Simulation summary

With mTASK, we obtain for monoclinic Cd2K2SnTe4 (#12) (remark: doubtful) a me* of 0.36 m₀.
Calculations on monoclinic Al3BNP3 (#8) with DFT (r2SCAN) yield a me* of 0.23 m₀.
With AM05, we obtain for monoclinic Ag2Ba2S2Se (#12) a me* of 0.26 m₀.
With optB86b-vdW, we obtain for Sn2Pb3SeTe4 (R3m) (remark: doubtful) a me* of 0.13 m₀.
With WC, we obtain for hexagonal BaO3Pd (#186) a me* of 1.37 m₀.
Calculations on orthorhombic AgAuBa2La2Se2Te4 (#38) with DFT (r2SCAN) yield a me* of 0.70 m₀.
With DFT-PBEsol, we obtain for trigonal AgS2Y (#156) a me* of 0.84 m₀.
With DFT (r2SCAN), we obtain for LiInSeTe (R3m) a me* of 0.15 m₀.
Calculations on rhombohedral Be4Se5Zn (#160) with PBEsol+U yield a me* of 0.36 m₀.
Calculations on In2ZrN2 (R-3m) with vdW-DF3-opt2 yield a me* of 1.94 m₀.
With AM05, we obtain for monoclinic ordered Sc0.25In0.5Al0.25N (#10) a me* of 0.16 m₀.
With EV93, we obtain for tetragonal ordered BeSn0.5Ge0.5P2 (#82) a me* of 0.38 m₀.